Calculated properties

[WC] Cd2SeTe [P-6m2]: N(E) within ~0.2 eV of EF = 0.164 states/eV per atom, ⟨vF⟩ = 4.151 10⁵ m/s
[DFT (LDA)] ReSTe [P-6m2]: N(E) within ~0.2 eV of EF = 0.870 states/eV per atom
[DFT-PBE] PdAg3 [Cmmm]: N(E) within ~0.2 eV of EF = 0.297 states/eV per atom, ⟨vF⟩ = 9.049 10⁵ m/s
[DFT-PBE] AsGaAlP3 [P3m1], on the lattice of InGaAlP3: N(E) within ~0.2 eV of EF = 0.198 states/eV per atom
[rev-vdW-DF2] η-Hf3N2 [R-3m], -1% biaxial strain in the (0001) plane: N(E) within ~0.2 eV of EF = 0.326 states/eV per atom, elastic strain energy = 4.004 meV atom⁻¹, average in-plane normal stress (+ tensile, − compressive) = -4.646 GPa
[DFT-PBE] SrCaRu2O6 [I-42m]: N(E) within ~0.2 eV of EF = 0.461 states/eV per atom, electron spin polarization in an energy window around EF = -45.58 %
[MS2] potassium hexachloromolybdate(IV) [Fm-3m]: N(E) within ~0.2 eV of EF = 0.580 states/eV per atom, electron spin polarization in an energy window around EF = 100 %, maximum local spin moment = 1.648 μ_B
[WC] Ag2CoAl [P4/mmm], 6 GPa (remark: doubtful): N(E) within ~0.2 eV of EF = 0.553 states/eV per atom
[PBE+D3(BJ)] GaVS2Se2 [P-4m2], -4.5% biaxial strain in the (001) plane: N(E) within ~0.2 eV of EF = 0.457 states/eV per atom, electron spin polarization in an energy window around EF = 61.32 %, maximum local spin moment = 1.019 μ_B, elastic strain energy = 23.54 meV atom⁻¹, average in-plane normal stress (+ tensile, − compressive) = -3.662 GPa
[DFT-PBEsol] Co2Ni3Cu3 [P4mm], -1% biaxial strain in the (110) plane (remark: doubtful): N(E) within ~0.2 eV of EF = 1.046 states/eV per atom, maximum local spin moment = 1.588 μ_B, elastic strain energy = 1.439 meV atom⁻¹
[DFT-PBE] NiCu [P4/mmm], on the lattice of AuCu: N(E) within ~0.2 eV of EF = 1.585 states/eV per atom, ⟨vF⟩ = 2.131 10⁵ m/s, electron spin polarization in an energy window around EF = -69.91 %, Voigt–Reuss–Hill shear modulus = 17.96 GPa, Young's modulus E in the Hill approximation = 43.36 GPa, C11 = 39.05 GPa [lab value: Cu0.5Ni0.5 (alloy, Fm-3m): Young's modulus 200 GPa (film, homogeneous annealed foil, (111) texture, in-plane, microtensile test)]
[DFT-PBEsol] Mn6PtNi [P4/mmm]: N(E) within ~0.2 eV of EF = 1.263 states/eV per atom, electron spin polarization in an energy window around EF = 9.09 %, maximum local spin moment = 1.300 μ_B
[PBE+rVV10L] InNbS2Se2 [Pm], +1.5% uniaxial strain along [001], other dimensions held (remark: doubtful): N(E) within ~0.2 eV of EF = 0.254 states/eV per atom
[DFT-r2SCAN] Ti3VSi2Ge2 [Pmmm], under biaxial strain of -1.6% in the (001) plane (remark: doubtful: the average over energy may be far from the value at the Fermi level itself, and can even change the other way): N(E) within ~0.2 eV of EF = 0.578 states/eV per atom
[DFT-PBEsol] La2FeTiS6 [Fm-3m], 3 GPa (remark: doubtful): N(E) within ~0.2 eV of EF = 0.227 states/eV per atom
[r2SCAN+D3(BJ)] hcp silver [P6_3/mmc], under biaxial strain of -1.5% in the (11-20) plane: N(E) within ~0.2 eV of EF = 0.272 states/eV per atom, ⟨vF⟩ = 13.75 10⁵ m/s